The neutral $\mathrm{Pd_{Ga}}$ defect in ZrPd$_5$Ga (P4/mmm, no. 123) (28-site supercell) was studied in DFT (r2SCAN), where its average DOS within approximately ±0.4 eV of the Fermi level equals 0.414 states/eV per atom.
The $\mathrm{Ba_{Ca}}$ defect (next to 6 Ge) in CaInGe (P6$_3$/mmc, no. 194) (1 in every 12 substituted) was studied in hybrid DFT (HSE06), where its average DOS within approximately ±0.4 eV of the Fermi level equals 0.164 states/eV per atom.
Within hybrid DFT (HSE06), the neutral $\mathrm{V_{P}}$ defect (9-fold site) in ScRu$_6$P$_4$ (P$\bar{6}$m2, no. 187) (33-site supercell) is found to have an average DOS within approximately ±0.4 eV of the Fermi level of 0.398 states/eV per atom.
Within DFT (LDA), the neutral $\mathrm{Fe_{Ir}}$ defect in MgFeIr$_2$ (P4/mmm, no. 123) (32-site supercell) is found to have an average DOS within approximately ±0.4 eV of the Fermi level of 0.934 states/eV per atom, a DOS spin polarization near E$_F$ of -1.20 %, a total magnetization of the cell of 1.808 Bohr magnetons and a largest single-site spin moment (m$_{max}$) of 2.202 Bohr magnetons.
Bi substituting for Si in Zr6MnSi2 (P-62m) (16.7% Bi) was studied in DFT (r2SCAN), where its average DOS within approximately ±0.4 eV of the Fermi level equals 0.988 states/eV per atom.
Within WC, the $\mathrm{Zn_{Sn}}$ defect in Zr$_5$SnGe$_2$ (Fmmm, no. 69) (1 in every 4 substituted) is found to have an average DOS within approximately ±0.4 eV of the Fermi level of 1.014 states/eV per atom.
Within BEEF-vdW, LaAuBi$_2$ (P4/nmm, no. 129) is found to have an average DOS within approximately ±0.4 eV of the Fermi level of 0.427 states/eV per atom.
Within PBEsol+SOC, Ru$_2$CoAl$_3$ (P4/nmm, no. 129) is found to have an average DOS within approximately ±0.4 eV of the Fermi level of 0.682 states/eV per atom.
Within r²SCAN+rVV10, Hf$_3$Zr$_4$N$_7$ (R3, no. 146) is found to have an average DOS within approximately ±0.4 eV of the Fermi level of 0.321 states/eV per atom.
A neutral Ca vacancy (11-fold site) in Ca2PtGe2 (C2/m) (30-atom cell) was studied in DFT-PBEsol, where its average DOS within approximately ±0.4 eV of the Fermi level equals 0.475 states/eV per atom.
Pd substituting for Mo in beta-MoB2 (R-3m) (7.14% Pd) was studied in DFT-PBEsol, where its average DOS within approximately ±0.4 eV of the Fermi level equals 0.262 states/eV per atom.
Ca$_2$TiRh$_4$As$_3$ (P$\bar{4}$m2, no. 115) was studied in r²SCAN+rVV10, where its average DOS within approximately ±0.4 eV of the Fermi level equals 0.560 states/eV per atom.
Within DFT-PBEsol, Sc$_3$FeGa$_3$Sn$_2$ (P$\bar{6}$2m, no. 189) is found to have an average DOS within approximately ±0.4 eV of the Fermi level of 0.480 states/eV per atom.
Within HISS, the neutral $\mathrm{V_{Mn}}$ defect in LaMn$_2$Al$_2$C (P4/mmm, no. 123) (24-site supercell) is found to have an average DOS within approximately ±0.4 eV of the Fermi level of 0.323 states/eV per atom, a DOS spin polarization near E$_F$ of -4.89 %, a total magnetization of the cell of 18.98 Bohr magnetons and a largest single-site spin moment (m$_{max}$) of 3.495 Bohr magnetons.
The neutral $\mathrm{Co_{Zr}}$ defect in ZrCo$_5$ (F$\bar{4}$3m, no. 216) (24-site supercell) was studied in GAM, where its average DOS within approximately ±0.4 eV of the Fermi level equals 1.400 states/eV per atom, its DOS spin polarization near E$_F$ equals -71.69 %, its total magnetization of the cell equals 33.73 Bohr magnetons and its largest single-site spin moment (m$_{max}$) equals 1.989 Bohr magnetons.
Zr$_3$Ti$_5$Si$_4$ (Pm, no. 6) was studied in TM, where its average DOS within approximately ±0.4 eV of the Fermi level equals 0.647 states/eV per atom.
The neutral $\mathrm{V_{Ca}}$ defect in Ca$_2$Y$_3$S$_6$ (C2/m, no. 12) (33-site supercell) was studied in DFT-PBEsol, where its average DOS within approximately ±0.4 eV of the Fermi level equals 0.154 states/eV per atom.
Within DFT (r2SCAN), the neutral $\mathrm{V_{Sn}}$ defect in URhSn (P$\bar{6}$2m, no. 189) (27-site supercell) is found to have an average DOS within approximately ±0.4 eV of the Fermi level of 0.982 states/eV per atom, a DOS spin polarization near E$_F$ of 53.63 %, a total magnetization of the cell of 20.56 Bohr magnetons and a largest single-site spin moment (m$_{max}$) of 2.356 Bohr magnetons.
A neutral C vacancy (next to 1 Ti and 5 Zr) in Zr2TiC2 (C2/m) (30-atom cell) was studied in DFT-PBEsol, where its average DOS within approximately ±0.4 eV of the Fermi level equals 0.580 states/eV per atom.
InGa$_4$P$_2$Sb$_3$ (R3m, no. 160) was studied in DFT (r2SCAN), where its average DOS within approximately ±0.4 eV of the Fermi level equals 0.037 states/eV per atom.
Within WC, a neutral V vacancy (site 1 of 2) in V2CGe (R3m) (28-atom cell) is found to have an average DOS within approximately ±0.4 eV of the Fermi level of 0.597 states/eV per atom.
TaPt (Pmma) was studied in hybrid DFT (HSE06), where its average DOS within approximately ±0.4 eV of the Fermi level equals 0.611 states/eV per atom.
Within DFT-PBEsol, a neutral Y vacancy in Y2AgGa9 (P4/mmm) (24-atom cell) is found to have an average DOS within approximately ±0.4 eV of the Fermi level of 0.372 states/eV per atom.
A neutral Ta vacancy (site 2 of 2) in Ta2NbW3C6 (Cm) (24-atom cell) was studied in DFT-PBEsol, where its average DOS within approximately ±0.4 eV of the Fermi level equals 0.467 states/eV per atom.
Zr2MoCu (Fm-3m) was studied in MS-B86bl, where its average DOS within approximately ±0.4 eV of the Fermi level equals 0.711 states/eV per atom.
The $\mathrm{Sr_{Ca}}$ defect in CaRuPd$_2$Ga$_4$ (R$\bar{3}$m, no. 166) (1 in every 4 substituted) was studied in HSEsol, where its average DOS within approximately ±0.4 eV of the Fermi level equals 0.292 states/eV per atom.
Within HSEsol, Sb substituting for Si (4-fold site) in Ca2MgCu4Si3 (P-4m2) (1 in 12) is found to have an average DOS within approximately ±0.4 eV of the Fermi level of 0.310 states/eV per atom.
Within DFT (r2SCAN), the $\mathrm{Zr_{Ta}}$ defect in Cr$_2$Ta$_2$C$_3$ (P$\bar{1}$, no. 2) (1 in every 10 substituted) is found to have an average DOS within approximately ±0.4 eV of the Fermi level of 0.471 states/eV per atom.
The neutral $\mathrm{V_{Y}}$ defect (next to 3 Si and 3 Te) in Y$_6$Si$_2$SbTe$_3$ (P$\bar{1}$, no. 2) (36-site supercell) was studied in r²SCAN+SOC, where its average DOS within approximately ±0.4 eV of the Fermi level equals 0.234 states/eV per atom.
Within DFT-PBEsol, B2 CoGa is found to have an average DOS within approximately ±0.4 eV of the Fermi level of 0.623 states/eV per atom.
Within r²SCAN+D3(BJ)-ATM, Mg$_2$Pt$_6$B (Fm$\bar{3}$m, no. 225) is found to have an average DOS within approximately ±0.4 eV of the Fermi level of 0.460 states/eV per atom.
Within DFT-PBEsol, Sn substituting for V in V (Im-3m) (1 in 32) is found to have an average DOS within approximately ±0.4 eV of the Fermi level of 1.451 states/eV per atom.